DFT results

ThPS in P4/nmm by WC (remark: doubtful: the cells may differ in a second way, such as a distortion that only some of them made, so their differences needn't come from the stated change) → mean density of states in a window of roughly ±0.4 eV centred on E_F 0.334 states/eV per atom
tetragonal LaCo2Ge2 in No. 139 by LDA+SOC → mean density of states in a window of roughly ±0.4 eV centred on E_F 0.887 states/eV per atom
hexagonal Zr2MoWN4 in No. 187, 3 + 3 superlattice by PBE → mean density of states in a window of roughly ±0.4 eV centred on E_F 0.418 states/eV per atom
Pt6SbAs in P4/nmm, 2 + 2 superlattice by rSCAN → mean density of states in a window of roughly ±0.4 eV centred on E_F 0.406 states/eV per atom
MoB2 in P63/mmc by WC → mean density of states in a window of roughly ±0.4 eV centred on E_F 0.266 states/eV per atom
TiPtSiGe in P21, 2 + 2 superlattice by WC (remark: doubtful: differences from other cells or methods may come from unequal k-meshes, smearings or other settings) → mean density of states in a window of roughly ±0.4 eV centred on E_F 0.440 states/eV per atom
AlB2-type TaB2 in No. 191 by PBE → mean density of states in a window of roughly ±0.4 eV centred on E_F 0.326 states/eV per atom
InLiO in P4/mmm by TPSS → mean density of states in a window of roughly ±0.4 eV centred on E_F 0.166 states/eV per atom
monoclinic ZrSeTe in No. 12 by r2SCAN+D3(BJ)-ATM → mean density of states in a window of roughly ±0.4 eV centred on E_F 0.174 states/eV per atom
orthorhombic CuRuRhNiAl4 in No. 25, 1 + 1 superlattice by r2SCAN → mean density of states in a window of roughly ±0.4 eV centred on E_F 0.406 states/eV per atom
orthorhombic Ag2AuAs in No. 63 by PW91 → mean density of states in a window of roughly ±0.4 eV centred on E_F 0.127 states/eV per atom
MoAlN2 in P3m1 by r2SCAN → mean density of states in a window of roughly ±0.4 eV centred on E_F 0.607 states/eV per atom
rutile VO2 in P42/mnm by LAK → mean density of states in a window of roughly ±0.4 eV centred on E_F 0.432 states/eV per atom, electron spin polarization in an energy window around E_F 99.87 %, max. atomic spin moment m_s 1.125 μB
trigonal Re2Mo2S2Se5Te in No. 156, 2 + 2 superlattice by PBE+D3(BJ) → mean density of states in a window of roughly ±0.4 eV centred on E_F 0.461 states/eV per atom
FeMnB2 in Pmn21 by PBE → mean density of states in a window of roughly ±0.4 eV centred on E_F 0.580 states/eV per atom, electron spin polarization in an energy window around E_F -41.27 %, max. atomic spin moment m_s 1.822 μB
CuNiMnIn in P4/nmm, 1 + 1 superlattice by LAK → mean density of states in a window of roughly ±0.4 eV centred on E_F 0.404 states/eV per atom, electron spin polarization in an energy window around E_F -30.21 %, max. atomic spin moment m_s 3.909 μB
trigonal TaNbC in No. 156 by vdW-DF-cx → mean density of states in a window of roughly ±0.4 eV centred on E_F 0.392 states/eV per atom
Zr2CoP in P21/m by PBEsol → mean density of states in a window of roughly ±0.4 eV centred on E_F 0.841 states/eV per atom
PbSiSnGe in Pm, 1 + 1 superlattice by TPSS → mean density of states in a window of roughly ±0.4 eV centred on E_F 0.202 states/eV per atom
hexagonal BaLaAl2Si2 in No. 183, 1 + 1 superlattice by PW91 → mean density of states in a window of roughly ±0.4 eV centred on E_F 0.541 states/eV per atom
cubic Ni2AgSn in No. 225 by PBEsol → mean density of states in a window of roughly ±0.4 eV centred on E_F 0.559 states/eV per atom
orthorhombic TiVO4 in No. 30 by WC → mean density of states in a window of roughly ±0.4 eV centred on E_F 0.423 states/eV per atom, electron spin polarization in an energy window around E_F 94.68 %, max. atomic spin moment m_s 0.756 μB
monoclinic Ir2Cu3Ni3 in No. 13, 2 + 2 superlattice by r2SCAN+rVV10 → mean density of states in a window of roughly ±0.4 eV centred on E_F 0.893 states/eV per atom, electron spin polarization in an energy window around E_F -41.96 %, max. atomic spin moment m_s 0.797 μB
trigonal Nb2TiMoN4 in No. 164, 1 + 1 superlattice by r2SCAN → mean density of states in a window of roughly ±0.4 eV centred on E_F 0.472 states/eV per atom